DFT results

| Compound | Space group | Method | Theoretical VBM–CBM gap [eV] |
|---|---|---|---|
| LiBeAs | P4/nmm | GGA-PBEsol | 0.93 |